{"formula": "GaAsO3", "sg": "P-31c", "xc": "r2SCAN+rVV10", "ρ [g/cc]": 4.90, "ΔE vs. competing phases [meV per atom]": 28, "cohesion energy [eV atom⁻¹]": 4.62}
{"formula": "NaOsB2O6", "sg": "P21, monoclinic", "xc": "r²SCAN", "largest local moment [μ_B]": 1.00, "spontaneous magnetization [T]": 0.00, "energy by which FM order is favored over the best competing order [meV per magnetic atom]": -191}
{"formula": "Hf4TaNb3O18", "sg": "P1", "xc": "HSE06 with spin-orbit coupling", "calculated electronic band gap [eV]": 3.96}
{"formula": "Rb2LiLuF6 (rubidium lithium lutetium fluoride)", "sg": "R-3m, rhombohedral", "xc": "HSE06", "calculated electronic band gap [eV]": 8.37}
{"formula": "HfF4 (hafnium fluoride)", "sg": "Cmcm, orthorhombic", "experiment": "HfF4 (monoclinic, C2/c): formation enthalpy = -1931 kJ/mol", "xc": "r²SCAN", "formation energy per atom [eV atom⁻¹]": -4.03}
{"formula": "ordered HgI0.5Br1.5", "sg": "R-3, rhombohedral", "xc": "r2SCAN+rVV10", "magnetic moment [μB per atom]": 0.00}
{"formula": "YbCO", "sg": "C2/m", "xc": "PBEsol", "PBEsol band gap excluding f states (at the Hubbard-I valence) [eV]": 3.0}
{"formula": "intermetallic MnFePd2", "sg": "I4/mmm, tetragonal", "xc": "r²SCAN", "largest local moment [μ_B]": 4.09, "spontaneous magnetization [T]": 0.00, "abs(P(EF)) [%]": 0.0, "energy by which FM order is favored over the best competing order [meV per magnetic atom]": -72.5}
{"formula": "intermetallic YPt2In", "sg": "P63/mmc, hexagonal", "xc": "PBE", "bulk elastic modulus [GPa]": 122}
{"formula": "SrMn2O4", "sg": "P21/m", "xc": "r2SCAN+U+rVV10", "formation energy per atom [eV atom⁻¹]": -2.40}
{"formula": "Li2CoSiO4", "sg": "Cm", "xc": "r2SCAN+U", "formation energy per atom [eV atom⁻¹]": -2.42}
{"formula": "poitevinite (CuSO4·H2O)", "experiment": "formation enthalpy = -1085.8 kJ/mol for CuSO4(H2O)", "xc": "r2SCAN+rVV10", "formation energy per atom [eV atom⁻¹]": -1.23}
{"formula": "InSn2Cl5 (indium tin chloride)", "sg": "P21/c, monoclinic", "xc": "HSEsol", "calculated direct band gap [eV]": 3.28, "calculated band gap including spin-orbit coupling [eV]": 3.24, "ρ [g/cc]": 3.98, "ΔE vs. competing phases [meV per atom]": 30}
{"formula": "intermetallic Fe3Sn", "sg": "Fm-3m, cubic", "xc": "PBE", "calculated electronic band gap [eV]": 0.00}
{"formula": "Na5CoO4F2", "sg": "C2/c, monoclinic", "xc": "r²SCAN", "largest local moment [μ_B]": 2.86, "spontaneous magnetization [T]": 0.00, "energy by which FM order is favored over the best competing order [meV per magnetic atom]": -44}
{"formula": "Heusler Ru2MnSn", "xc": "r²SCAN", "calculated electronic band gap [eV]": 0.00}
{"formula": "BaLaInO4 (barium lanthanum indium oxide)", "sg": "P21, monoclinic", "xc": "r²SCAN", "volume per atom [Å3/atom]": 16.4}
{"formula": "Li6BN3", "sg": "R-3c, rhombohedral", "xc": "PBE", "formation energy per atom [eV atom⁻¹]": -0.58}
{"formula": "LiMo4O8", "sg": "Pm", "xc": "r2SCAN+U", "formation energy per atom [eV atom⁻¹]": -1.99}
{"formula": "RbLiCrO4 (rubidium lithium chromium oxide)", "sg": "P63, hexagonal", "xc": "HSE06", "calculated direct band gap [eV]": 4.48}
{"formula": "KBi2Cl7 (potassium bismuth chloride)", "sg": "Cmmm, orthorhombic", "xc": "r2SCAN+rVV10", "ρ [g/cc]": 3.73, "ΔE vs. competing phases [meV per atom]": 70, "cohesion energy [eV atom⁻¹]": 2.90}
{"formula": "Ti2Be4B2C3", "sg": "R-3m, rhombohedral", "xc": "r2SCAN+rVV10", "formation energy per atom [eV atom⁻¹]": -0.61}
{"formula": "V4C2N", "sg": "C2/m, monoclinic", "case": "no spin", "xc": "r²SCAN", "formation energy per atom [eV atom⁻¹]": -0.82}
{"formula": "Mg5Au6Sn9", "sg": "R3m", "xc": "r²SCAN", "ρ [g/cc]": 8.19, "Fermi-level density of states [per eV per atom]": 0.338}
{"formula": "Ga5As3Te3", "sg": "P31m, trigonal", "xc": "PBE", "formation energy per atom [eV atom⁻¹]": -0.29}
{"formula": "CoFe2RuO6 (cobalt iron ruthenium oxide)", "sg": "R3, rhombohedral", "xc": "r2SCAN+U", "ρ [g/cc]": 5.93, "Fermi-level density of states [per eV per atom]": 0.416}
{"formula": "Re6BeB2 (rhenium beryllium boride)", "sg": "I4/mcm, tetragonal", "xc": "r²SCAN", "volume per atom [Å3/atom]": 11.7}
{"formula": "TaFe3B2 (tantalum iron boride)", "sg": "P6/mmm, hexagonal", "xc": "r²SCAN", "volume per atom [Å3/atom]": 10.2}
{"formula": "PdGeTeO6", "sg": "P-31c, trigonal", "xc": "r²SCAN", "largest local moment [μ_B]": 1.36, "spontaneous magnetization [T]": 0.00, "energy by which FM order is favored over the best competing order [meV per magnetic atom]": -42}
{"formula": "intermetallic Dy4MgBi5", "sg": "P-3m1, trigonal", "xc": "r²SCAN", "remark": "4f moments left out", "magnetic moment [μB per atom]": 0.00}
{"formula": "Li7NH4", "sg": "I4/mmm, tetragonal", "xc": "r²SCAN", "magnetic moment [μB per atom]": 0.00}
{"formula": "CsAu", "sg": "F-43m", "experiment": "CsAu (CsCl type, Pm-3m): density = 7.065 g/cm³", "xc": "PBE", "ρ [g/cc]": 3.90, "ΔE vs. competing phases [meV per atom]": 96, "cohesion energy [eV atom⁻¹]": 2.11}